DFT results

| Formula | Symmetry | System | Functional | Remark | Result |
|---|---|---|---|---|---|
| Ru | No. 194 | Mn_Ru-H_i pair, supercell of 96 sites, pair distance 4.48 Å, 1 shared host neighbour, H with 6 neighbouring Ru | r2SCAN | the functionals find different magnetic states; this functional magnetizes the host in some of these cells, perhaps spuriously | magnetic moment of Mn 3.17 μB; magnetic moment of H 0.00 μB |
| MoP | P-6m2 | Mn migration by the interstitial mechanism | RPBE on r2SCAN geometries | - | magnetic moment of Mn (at the transition state) 1.74 μB |
| IrSi | No. 62 | Mn_i diffusion, c > a > b | RPBE on r2SCAN geometries | - | magnetic moment of Mn (in the lowest state) 1.93 μB |
| W2C | No. 162 | vacancy-assisted Mn migration, substitutional on the W site, paired with V_W | optB86b-vdW on r2SCAN geometries | - | magnetic moment of Mn (at the transition state) 1.85 μB |